Calculated properties

At the PBEsol on r2SCAN+rVV10 geometries level, an unsupported 8-cation-layer ZrO2 (112) slab cleaved from the tetragonal P42/nmc phase (Miller indices referred to a 3.6 × 3.6 × 5.2 Å cell, 1 HF adsorbed per 37 Å² surface cell on each side) (remark: not checked against measurements; it may have no barrier to the lower form; sensitive to the arrangement of H; only metastable) shows a size of the vacuum-level shift from one face to the other of 0.00 eV. According to LDA on r2SCAN+rVV10 geometries, an unsupported 8-cation-layer HfO2 (112) slab cleaved from the tetragonal P42/nmc phase (Miller indices referred to a 3.6 × 3.6 × 5.2 Å cell, 3 HF adsorbed per 36 Å² surface cell on each side) (remark: not checked against measurements; it may have no barrier to the lower form; sensitive to the arrangement of H; only metastable) has a size of the vacuum-level shift from one face to the other of 0.00 eV. According to LDA on r2SCAN+rVV10 geometries, a free-standing (-101) film of 8 cation layers cut from monoclinic (P21/c) Hf0.5Zr0.5O2 (Hf and Zr in alternate planes, with 1 HF taken up on each face per 35 Å² cell) (remark: not checked against measurements; sensitive to the arrangement of H) has a size of the vacuum-level shift from one face to the other of 0.00 eV. At the LDA on r2SCAN+rVV10 geometries level, a freestanding (100) film of orthorhombic TiO2 (brookite, space group Pbca) with a thickness of 6 cation layers (orientation given for a 9.2 × 5.4 × 5.1 Å bulk cell, each surface with 1 NH in place of 1 O per 28 Å²) (remark: not checked against measurements; sensitive to the arrangement of H) shows a size of the vacuum-level shift from one face to the other of 0.01 eV. According to r2SCAN+rVV10, a substrate-free (100) film of beta-Ga2O3 (C2/m) made up of 6 cationic layers (indexed with a = 12.2 Å, b = 3.0 Å, c = 5.8 Å, (2×1) slab, each surface with 2 adsorbed HCl per 35 Å²) (remark: not checked against measurements; sensitive to the arrangement of H) has a size of the vacuum-level shift from one face to the other of 0.00 eV and an ionisation potential shift relative to the clean slab (measured from the bulk valence band maximum, averaged over the two faces) of 0.58 eV. According to r2SCAN+rVV10, a free-standing (01-11) film of 6 cation layers cut from hexagonal (P-3m1) La2O3 (indexed with a = 3.9 Å, b = 3.9 Å, c = 6.1 Å, (2×1) slab, each surface with 1 adsorbed H2O per 55 Å²) (remark: not checked against measurements; sensitive to the arrangement of H) has a size of the vacuum-level shift from one face to the other of 0.00 eV and an ionisation potential shift relative to the clean slab (measured from the bulk valence band maximum, averaged over the two faces) of 0.08 eV.